V2AlC (vanadium aluminum carbide) (No. 194), vacancy-assisted cadmium migration, substituting for Al, as a complex with a vacant Al site
functional: PBEsol on r2SCAN geometries
remark: not checked against measurements
solute–vacancy binding enthalpy at 0 K (positive when the pair is bound): 0.02 eV

interstitial H in amorphous In2O3 (in cells of 150 atoms), 150-atom sample no. 5, Fermi level at the conduction band minimum, against ½H2
functional: HISS
remark: a learned potential made the glass; the activation energy is too high, to judge by measurements on In-Ga-Zn oxides
E_f + Em (lowest formation energy, long-range migration barrier), q = +1: 0.02 eV

monoclinic HfO2 (P21/c), Nb on Hf's site next to Si on Hf's site, net spin 1 μB at charge -2 and 2 μB at charge -3
functional: HISS
remark: may be a broken-symmetry spin state; the pair isn't bound at some charges; this method missed its lab check
charge-state transition level (-3/-2) referenced to the VBM: 6.06 eV
charge-state transition level (-3/-2) under the CBM: 0.51 eV

zinc-blende gallium arsenide (No. 216), gallium-on-arsenic antisite defect neighboring sulfur incorporated on the arsenic sublattice, lowest-energy structure taken separately for each charge
functional: HSE
remark: the spin is unsure
formation enthalpy change ΔHf of the defect (q = +1, EF = E_VBM) at -1.5% hydrostatic volumetric strain: 20 meV
formation enthalpy change ΔHf of the defect (q = +1, EF = E_VBM) at +1.5% hydrostatic volumetric strain: -23 meV
ΔEf at -2% biaxial strain in the (001) plane, lowest-energy defect orientation, q = +1, EF = E_VBM: 30 meV
ΔEf at +2% biaxial strain in the (001) plane, lowest-energy defect orientation, q = +1, EF = E_VBM: 57 meV
change in defect formation energy at -1% strain under uniaxial stress along [110] for charge state +1, most favorable orientation, Fermi level at the VBM: 43 meV
change in defect formation energy at +1% strain under uniaxial stress along [110] for charge state +1, most favorable orientation, Fermi level at the VBM: -6 meV

a shorted capacitor of wurtzite Al0.86B0.14N (0001) between Ti(0001) electrodes, 8 cation planes thick, ordered alloy with zigzag chains of the rarer cation, hcp Ti strained to fit the film, single domain, planes counted from the interface that the polarization points away from
functional: r2SCAN+rVV10
remark: not checked against measurements; an electrode reconstructed; an interface reacted
plane-resolved DOS at E = EF in cation plane no. 1: 0.017 per eV per cation
plane-resolved DOS at E = EF in cation plane no. 2: 0.0013 per eV per cation
plane-resolved DOS at E = EF in cation plane no. 3: 0.00012 per eV per cation
plane-resolved DOS at E = EF in cation plane no. 4: 2.5e-05 per eV per cation
plane-resolved DOS at E = EF in cation plane no. 5: 7e-05 per eV per cation
plane-resolved DOS at E = EF in cation plane no. 6: 0.00070 per eV per cation

amorphous Ga-Zn oxide (Ga:Zn = 1:2), O atom (bonded to 1 Ga and 3 Zn; 3.90 Å from the defect) at interstitial H (charge +1; as a hydroxyl; nearest metals Zn at 2.3 Å, Zn at 2.4 Å, Ga at 2.6 Å, Zn at 2.7 Å and Zn at 3.1 Å)
functional: HSE06 on r2SCAN geometries
remark: such values missed their lab check; a learned potential made the glass; includes a lasting rearrangement of the glass; the sign means little, as η is near 1
¹⁷O QCC (C_Q): -3.16 MHz

α-cristobalite SiO2(101) with 4.9 NH2 per nm², etch step (*O)2SiF2 + H2O(g) → (*O)SiF2(OH) + *OH (H2O breaking the Si-O back bond; once the site has reacted with 1 HF), 1.63 nm² cell
functional: HSE06-D3(BJ)//r2SCAN+rVV10
remark: r2SCAN+rVV10 missed its lab check on barriers; the surface is metastable, as it has a lower form
intrinsic activation barrier (referenced to the adsorbed reactants): 1.37 eV
barrier height relative to the separated reactants: 0.93 eV
reverse barrier: 0.79 eV

zinc-blende GaP (F-43m), vacancy of Ga, net spin 1 μB at charge -2 and 0 μB at charge -3
functional: r²SCAN
remark: the carrier changes its orbital on the way; such barriers missed their lab check, and real ones can be far lower
electron capture barrier from Marcus theory (initial charge state -2): 0.83 eV
non-radiative hole-capture barrier by Marcus theory, starting from charge state -3: 0.78 eV

amorphous phase of In-Ga-Zn-O with 2:3:1 cation stoichiometry, O atom (bonded to 2 Ga and 1 Zn; 3.51 Å from the defect) at an O vacancy (charge +2; the missing O was bonded to 1 In, 1 Ga and 1 Zn; nearest metals Zn at 1.7 Å, Ga at 1.9 Å, In at 2.3 Å, Ga at 3.5 Å and Ga at 3.8 Å)
functional: r²SCAN
remark: such values missed their lab check; a learned potential made the glass
¹⁷O QCC (C_Q): 6.10 MHz
EFG asymmetry parameter η: 0.20

O on C's site near the interface of SiO2 on the polar faces of 4H-SiC, 0.5 Å into the 4H-SiC from interface 1, the Si face, (0001), of 4H-SiC against SiO2, at a site bonded to 4 Si, Fermi level at the VBM of 4H-SiC, against O2 molecules and graphite
functional: r²SCAN
remark: one site in one model; its depth differs with its charge; not checked against measurements
formation energy (q = +1): -2.27 eV

tetragonal germanium dioxide, nitrogen incorporated on the oxygen sublattice neighboring an oxygen-site vacancy, charge 0, spin 1/2, about C2v symmetry, nucleus: Ge with 1 N at 1.88 Å and 5 O at 1.90 to 1.98 Å, 6.25 Å from the atom with the most spin
functional: HSE
remark: this charge is never the stable one; the isotropic part lacks core polarization
⁷³Ge hyperfine principal value A1 (ordered by increasing magnitude): -60.5 MHz
intermediate-magnitude principal value of the ⁷³Ge hyperfine tensor: -60.5 MHz
⁷³Ge A-tensor eigenvalue of largest magnitude: -65.0 MHz

dissociation of adsorbed SiF3CH3 into adsorbed SiF2CH3 and F on Si/Ti-terminated C54 TiSi2(131) (a < b < c setting)
functional: harmonic transition-state theory on optB88-vdW//rev-vdW-DF2
remark: the same calculation in rev-vdW-DF2 missed its lab check on barriers; DFT didn't follow the whole path
log10 of the rate constant of the forward reaction in s⁻¹ at 200 °C: 9.0
log10 of the rate constant of the forward reaction in s⁻¹ at 300 °C: 9.6
log10 of the rate constant of the forward reaction in s⁻¹ at 400 °C: 10.0
log10 kb (s⁻¹ per site, unit coverages) at 300 °C: 1.3
log10 of the reaction probability per incident gas molecule at 300 °C: -0.1

amorphous In-Zn oxide (In:Zn = 1:5), Zn atom (neighbours O at 1.89, 1.90, 1.91 and 2.26 Å; nearest metal Zn at 2.89 Å; 2.17 Å from the defect) at interstitial H (charge +1; as a hydroxyl; nearest metals Zn at 2.2 Å, Zn at 2.4 Å, Zn at 2.4 Å, Zn at 2.7 Å and In at 2.7 Å)
functional: HSE06 ΔSCF on r2SCAN geometries
remark: not checked against measurements; a learned potential made the glass; includes a lasting rearrangement of the glass; without the cell's charged background, about 0.2 eV higher per unit of positive charge
Zn 2p core-level binding energy shift relative to the Zn average in the defect-free film: 0.41 eV

mixed H/Br-terminated Ge(110), made from the one-H-per-top-Ge-atom surface by replacing 6.6 H per nm² with Br, 1.36 nm² supercell
functional: r2SCAN+rVV10
remark: from a provisional projection
average Br–Ge ICOHP of added Br bonded to 1 Ge: -5.73 eV
ICOBI bond index of the Br–Ge bonds, averaged over added Br with Ge coordination number 1: 0.92

β-phase ZrF4(100) with a single added ZrF4 unit, ligand transfer F* + Zn(C2H5)2 → C2H5* + ZnF(C2H5), which hands C2H5 to the added Zr atom (originally bonded to 6 F), 1.54 nm² supercell
functional: HSE06-D3(BJ)//r2SCAN+rVV10
remark: not checked against measurements; the product has a lower form
energy of reaction between the separated reactants and the separated products: 1.55 eV
E_des of the gaseous product: 2.21 eV

InGaZnO4 (R3m) with Y on 6.25% of the Zn sites (7.7×10²⁰ cm⁻³), crystal with Ga and Zn in separate layers, periodic array of neutral dopants, at the undoped r2SCAN lattice, no spin-orbit coupling
functional: LAK on r2SCAN geometries
remark: not checked against measurements
band velocity at the Fermi surface normalized to the undoped band's (corrected for the dopant array's band folding): 0.99
unfolded spectral weight at the Fermi level: 98 %
yttrium admixture in the band at the Fermi energy: 0.7 %
contribution of the replaced host atom to the band at the Fermi surface before doping: 0.5 %